1. orthorhombic Lu5Au2Te2 (space group #64): r2SCAN+rVV10 abs. cross section per particle volume (small sphere in water, 400–700 nm) 20 μm²/μm³, abs. cross section per particle volume (small sphere in water, 700–1350 nm) 5.8 μm²/μm³
2. monoclinic La3YS4 (space group #12): DFT-r2SCAN abs. cross section per particle volume (small sphere in water, 400–700 nm) 52 μm²/μm³, abs. cross section per particle volume (small sphere in water, 700–1350 nm) 7.9 μm²/μm³
3. Ba2MgRuO6 (space group Fm-3m): DFT-r2SCAN abs. cross section per particle volume (small sphere in water, 400–700 nm) 19 μm²/μm³, abs. cross section per particle volume (small sphere in water, 700–1350 nm) 1.4 μm²/μm³
4. SrPtP (space group P213): DFT-r2SCAN abs. cross section per particle volume (small sphere in water, 400–700 nm) 16 μm²/μm³, abs. cross section per particle volume (small sphere in water, 700–1350 nm) 8.3 μm²/μm³
5. monoclinic WCoP (space group #11): DFT-r2SCAN abs. cross section per particle volume (small sphere in water, 400–700 nm) 11 μm²/μm³, abs. cross section per particle volume (small sphere in water, 700–1350 nm) 4.1 μm²/μm³
6. Sr2Pd3AuSn4 (space group P-4m2): DFT-r2SCAN abs. cross section per particle volume (small sphere in water, 400–700 nm) 35 μm²/μm³, abs. cross section per particle volume (small sphere in water, 700–1350 nm) 4.9 μm²/μm³
7. tetragonal Ag3Al (space group #139): DFT-r2SCAN abs. cross section per particle volume (small sphere in water, 400–700 nm) 22 μm²/μm³, abs. cross section per particle volume (small sphere in water, 700–1350 nm) 1.8 μm²/μm³
8. hexagonal Sr3Ga2Al3 (space group #194): DFT-r2SCAN abs. cross section per particle volume (small sphere in water, 400–700 nm) 16 μm²/μm³, abs. cross section per particle volume (small sphere in water, 700–1350 nm) 5.3 μm²/μm³